First-principles data

An isolated sheet of SnSSe (+0.75% uniaxial strain in its plane, at right angles to a shortest lattice vector) was studied in MS2, where its electron affinity χ equals 5.26 eV.
An isolated sheet of As was studied in DFT-r2SCAN, where its electron affinity χ equals 3.84 eV.
Within DFT-r2SCAN, an isolated sheet of MgCl2 is found to have an electron affinity χ of 1.62 eV.
An isolated sheet of GeBi2Se2Te2 was studied in DFT-PBEsol, where its electron affinity χ equals 4.96 eV.
An isolated sheet of ZrSnS4 (+2.4% uniaxial strain in its plane, at right angles to a shortest lattice vector, other dimensions held) was studied in rev-vdW-DF2, where its electron affinity χ equals 6.60 eV.
An isolated sheet of HfO2 was studied in DFT-HSE06, where its electron affinity χ equals 2.51 eV.
Within DFT-r2SCAN, an isolated sheet of WSSe is found to have an electron affinity χ of 3.80 eV.
Within HSE06@PBE, an isolated sheet of Mo2S3Se (+0.75% uniaxial strain along a shortest lattice vector) (remark: doubtful) is found to have an electron affinity χ of 3.62 eV.
An isolated sheet of Hg2WO4 was studied in DFT-r2SCAN, where its electron affinity χ equals 3.66 eV.
An isolated sheet of Ti2Cl3Br3 was studied in DFT-HSE06 (remark: doubtful), where its electron affinity χ equals 4.38 eV.
An isolated sheet of Pb2SSe (+0.5% biaxial strain in its plane) was studied in DFT-PBE (remark: doubtful), where its electron affinity χ equals 3.02 eV.
An isolated sheet of PbS was studied in LAK (remark: doubtful), where its electron affinity χ equals 4.86 eV.
A sheet of HfZrO3Te (-1% uniaxial strain along a shortest lattice vector) was studied in DFT-PBEsol (remark: doubtful), where its electron affinity χ equals 4.08 eV.
Within PBEsol+D3(BJ), an isolated sheet of TlGaS2 (remark: doubtful) is found to have an electron affinity χ of 4.56 eV.
Within rSCAN, an isolated sheet of AlIn4GaTe3Se3 (+0.75% biaxial strain in its plane) (remark: doubtful) is found to have an electron affinity χ of 3.98 eV.
Within DFT-r2SCAN, a sheet of Ga2TeSe (remark: doubtful) is found to have an electron affinity χ of 3.68 eV.
Within DFT-PBE, a sheet of CuI is found to have an electron affinity χ of 2.67 eV.
Within MS2, an isolated sheet of ZrPtS2Se2 (+4.5% uniaxial strain along a shortest lattice vector) (remark: doubtful) is found to have an electron affinity χ of 5.22 eV.
An isolated sheet of GaTe (+1% uniaxial strain in its plane, at right angles to a shortest lattice vector) was studied in DFT-HSE06, where its electron affinity χ equals 3.51 eV.
Within DFT-PBEsol, an isolated sheet of BiInSb2Te6 (-1.2% biaxial strain in its plane) (remark: doubtful) is found to have an electron affinity χ of 4.60 eV.
Within DFT-PBE, a sheet of ZnCl2 (on the lattice of NiCl2) is found to have an electron affinity χ of 3.07 eV.
A sheet of InTe (on the lattice of InSe) was studied in DFT (LDA), where its electron affinity χ equals 3.77 eV.
Within HSEsol, an isolated sheet of Cu2WS2Se2 (+1.6% biaxial strain in its plane) (remark: doubtful) is found to have an electron affinity χ of 4.17 eV.
An isolated sheet of SbCl3 was studied in DFT (LDA), where its electron affinity χ equals 4.57 eV.
A sheet of InGaS2 (-0.5% uniaxial strain along a shortest lattice vector) was studied in DFT-PBE, where its electron affinity χ equals 4.40 eV.
Within DFT-HSE06, a sheet of InGaSe2 (remark: doubtful) is found to have an electron affinity χ of 4.23 eV.
An isolated sheet of PbTe was studied in DFT-PBE, where its electron affinity χ equals 3.92 eV.
An isolated sheet of SnCdSSe (-1.6% biaxial strain in its plane) was studied in SCAN (remark: doubtful), where its electron affinity χ equals 3.60 eV.
A sheet of CoCl2 was studied in DFT-HSE06, where its electron affinity χ equals 3.90 eV.
An isolated sheet of HfSnS4 was studied in DFT-r2SCAN, where its electron affinity χ equals 6.28 eV.
Within DFT (LDA), an isolated sheet of CdCl2 (+0.8% biaxial strain in its plane) is found to have an electron affinity χ of 4.07 eV.
Within HSE03, an isolated sheet of B2PN (-3% biaxial strain in its plane) is found to have an electron affinity χ of 2.69 eV.